Computed values

Calculations on a nearest-neighbor Al_C–Mg_C pair in cubic diamond (carbon) (charge 0, spin 1/2, about Cs symmetry, nucleus: Mg with 9 C at 1.82 to 2.09 Å and 1 Al at 2.16 Å, part of the defect, 3.59 Å from the atom with the most spin) with r²SCAN on HSE06 geometries yield a quadrupole coupling eQVzz/h of ²⁵Mg of 8.63 MHz and a net spin on the atom (in its Voronoi cell) of 0.008 electrons. Calculations on C on Al's site next to Mg on Al's site in α-Al2O3 (R-3c) (charge +2, spin 1, about C1 symmetry, nucleus: Mg with 6 O at 1.94 to 2.25 Å, part of the defect, 1.97 Å from the atom with the most spin) with HSE (remark: the sign means little, as η is near 1) yield a quadrupole coupling eQVzz/h of ²⁵Mg of 6.23 MHz and a field-gradient asymmetry η of 0.91. With HSE, we obtain for the point defect Zr_Mg in magnesium oxide (Fm-3m) (charge +1, spin 1/2, about D4h symmetry, nucleus: Mg with 6 O at 2.07 to 2.14 Å, 3.02 Å from the atom with the most spin, mean of 4 alike) a quadrupole coupling eQVzz/h of ²⁵Mg of 1.31 MHz, a field-gradient asymmetry η of 0.55, a net spin on the atom (in its Voronoi cell) of 0.009 electrons and a net d spin on the atom (in its PAW sphere) of 0.001 electrons. With r²SCAN on HSE06 geometries, we obtain for a nearest-neighbor Ga_Si–Mg_Si pair in 4H-silicon carbide (P63mc) (4H polytype, charge -1, spin 1, on the hexagonal site of Si and the quasi-cubic site of Si, about C1 symmetry, nucleus: Mg with 4 C at 2.06 to 2.16 Å, part of the defect, 2.11 Å from the atom with the most spin) (remark: the ground state is unsure) a quadrupole coupling eQVzz/h of ²⁵Mg of -12.3 MHz and a net spin on the atom (in its Voronoi cell) of 0.102 electrons. Calculations on a nearest-neighbor Mg_In–P_In pair in zinc-blende indium phosphide (F-43m) (charge 0, spin 1/2, about C1 symmetry, nucleus: Mg with 4 P at 2.50 to 2.64 Å, part of the defect, 4.78 Å from the atom with the most spin) with r²SCAN on HSE06 geometries yield a quadrupole coupling eQVzz/h of ²⁵Mg of 4.88 MHz and a net spin on the atom (in its Voronoi cell) of 0.001 electrons. Calculations on a nearest-neighbor Mg_Ga–S_O pair in monoclinic gallium(III) oxide (charge 0, spin 1/2, on the O site with 3 Ga at a mean 1.91 Å and the Ga site with 6 O at a mean 2.00 Å, about C1 symmetry, nucleus: Mg with 5 O at 1.97 to 2.14 Å and 1 S at 2.55 Å, part of the defect, 2.55 Å from the atom with the most spin) with HSE (remark: this charge is never the stable one) yield a quadrupole coupling eQVzz/h of ²⁵Mg of 7.19 MHz, a field-gradient asymmetry η of 0.70, a net spin on the atom (in its Voronoi cell) of 0.036 electrons, a net s spin on the atom (in its PAW sphere) of 0.001 electrons, a net p spin on the atom (in its PAW sphere) of 0.003 electrons and a net d spin on the atom (in its PAW sphere) of 0.002 electrons. With r²SCAN on HSE06 geometries, we obtain for a nearest-neighbor C_B–Mg_B pair in hexagonal boron nitride (at the measured lattice, charge -1, spin 1/2, about C1 symmetry, nucleus: Mg with 4 N at 1.88 to 2.23 Å, part of the defect, 2.75 Å from the atom with the most spin) (remark: this charge is never the stable one) a quadrupole coupling eQVzz/h of ²⁵Mg of 9.32 MHz and a net spin on the atom (in its Voronoi cell) of 0.022 electrons. With PBEsol on HSE06 geometries, we obtain for Mg on Hf's site next to Mg on Hf's site in HfO2 (Pca21) (charge -1, spin 1/2, about C1 symmetry, nucleus: Mg with 7 O at 1.95 to 2.35 Å, part of the defect, 2.06 Å from the atom with the most spin) (remark: this charge is never the stable one; the electron may be partly the host's own; the sign means little, as η is near 1) a quadrupole coupling eQVzz/h of ²⁵Mg of 5.81 MHz. With r²SCAN on HSE06 geometries, we obtain for a nearest-neighbor F_O–Mg_Ti pair in anatase (titanium dioxide) (charge 0, spin 1/2, about C2v symmetry, nucleus: Mg with 5 O at 2.03 to 2.17 Å and 1 F at 2.08 Å, part of the defect, 2.17 Å from the atom with the most spin) (remark: this charge is never the stable one) a quadrupole coupling eQVzz/h of ²⁵Mg of 6.80 MHz and a net spin on the atom (in its Voronoi cell) of -0.002 electrons.